formula	method	remark	hole barrier [eV]
BiMn–amorphous ZrO2 interface	r2SCAN with HSE06 band edges	a learned potential made the glass; doubtful	3.63
Ni3Sb on amorphous Al2O3	r2SCAN with HSE06 band edges	a learned potential made the glass; doubtful	4.02
Pd(100) [Fm-3m] on a Bi2SiO5(110) [Cmc21] substrate	r2SCAN+rVV10 with HSE06 band edges	this method failed a lab check: a barrier's change between two metals on one substrate	1.82
crystalline Zr3ScC4–amorphous Al2O3 interface, with 2 O/nm² at the interface	r2SCAN with HSE06 band edges	a learned potential made the glass; doubtful	4.818
crystalline OsTa–amorphous HfSiO4 interface, with 4.5 O/nm² at the interface	r2SCAN with HSE06 band edges	a learned potential made the glass; doubtful	4.049
IrY on amorphous SiO2	r2SCAN with HSE06 band edges	a learned potential made the glass; doubtful	5.933
crystalline Mo3ZrN4 on amorphous ZrO2 with 7 O/nm² between them	r2SCAN with HSE06 band edges	a learned potential made the glass; doubtful	4.057
amorphous La0.7Ba0.3O1.16N0.13 on a GaN substrate	r2SCAN with hybrid band edges	a learned potential made the glass	-0.754